crystal; space group; functional; result
monoclinic SrBi4ZnO12; P21/m; HSE06; theoretical SOC-corrected band gap 2.30 eV
Rb2CuSbSe4; I-4; HSE06; theoretical Eg 1.5 eV
orthorhombic Ni9Al6Si10; Imm2; PBEsol; magnetic moment 0.0 μB/atom
Hf2Sn3O10; Cmmm; HSE06; formation energy -2.4 eV per atom